Within LDA, monoclinic BaPbN2C2S2Cl2 [Pm, no. 6] (-2.4% axial strain in the [010] direction) (remark: doubtful) is found to have a reciprocal of the direction-averaged inverse hole effective mass of 0.962 mₑ. hexagonal BaHfSi3O9 [P-6c2, no. 188] ((0001) plane strained biaxially by -0.8%) was studied in PBEsol, where its reciprocal of the direction-averaged inverse hole effective mass equals 2.981 mₑ, its strain energy per atom equals 1.144 meV atom⁻¹ and its average in-plane normal stress (+ tensile, − compressive) equals -1.392 GPa. cubic TiSiO4 [F-43m, no. 216] was studied in BLYP (remark: doubtful), where its reciprocal of the direction-averaged inverse hole effective mass equals 1.664 mₑ. cubic Sn3SiC4 [P-43m, no. 215] ((001) plane strained biaxially by +0.5%) was studied in RPBE, where its reciprocal of the direction-averaged inverse hole effective mass equals 0.500 mₑ, its strain energy per atom equals 0.601 meV atom⁻¹ and its average in-plane normal stress (+ tensile, − compressive) equals 1.264 GPa. Within LDA, rhombohedral AlInPAs [R3m, no. 160] ((11-20) plane strained biaxially by +1.6%) is found to have a reciprocal of the direction-averaged inverse hole effective mass of 0.168 mₑ and an average in-plane normal stress (+ tensile, − compressive) of 2.265 GPa. rhombohedral Zr3Si3N8 [R3, no. 146] was studied in LDA, where its reciprocal of the direction-averaged inverse hole effective mass equals 1.665 mₑ. defect chalcopyrite CdAl2Te4 ((001) plane strained biaxially by +3%) was studied in RPBE+D3, where its reciprocal of the direction-averaged inverse hole effective mass equals 0.318 mₑ. Within PBEsol, monoclinic Mg2GeSiO6 [Cc, no. 9] (under +4.5% shear between [100] and [010]) (remark: doubtful) is found to have a reciprocal of the direction-averaged inverse hole effective mass of 3.760 mₑ. Within LDA, orthorhombic SnO [Cmc2_1, no. 36] (external pressure of 0.5 GPa) is found to have a reciprocal of the direction-averaged inverse hole effective mass of 0.905 mₑ. hexagonal La2O3 ((0001) plane strained biaxially by -3%) was studied in WC, where its reciprocal of the direction-averaged inverse hole effective mass equals 1.202 mₑ. Within PBE+D3(BJ), ZrPCl [P3m1] is found to have a reciprocal of the direction-averaged inverse hole effective mass of 1.222 mₑ, a shear modulus (VRH average) of 22.09 GPa, a Hill-averaged Young's modulus of 54.32 GPa, an elastic stiffness constant C11 of 106.9 GPa and an elastic stiffness constant C12 of 22.27 GPa. Within PBE+U, rhombohedral CuSbOSe [R3m, no. 160] is found to have a reciprocal of the direction-averaged inverse hole effective mass of 0.414 mₑ.